DFT results

We ran HSE06 ΔSCF on a Ge atom (bonded to 4 O at 1.75 to 1.78 Å; 4.8 Å into the amorphous GeO2 from the interface) in a stack of GeO2/Ge(001) interface (remark: atoms' shifts narrowly missed their lab check; one small model of the interface; a final state kept from drawing electrons into an empty level; includes this model's interface dipole) and found that its EB − ⟨EB⟩ for Ge 2p (average taken inside the Ge layer) is 2.57 eV.
We ran HSE06 ΔSCF on r2SCAN geometries on a bismuth–silicon defect pair (Bi_Ge–Si_Ge) in diamond-cubic germanium (Fd-3m, No. 227) (at the measured lattice, charge +1, atom: Ge with 3 Ge at 2.44 Å and 1 Bi at 2.69 Å, 2.7 Å from the defect) (remark: such values missed their lab check; one k-point can split like atoms by about 0.3 eV) and found that its Ge 2p BE shift vs. pristine crystal is 0.38 eV.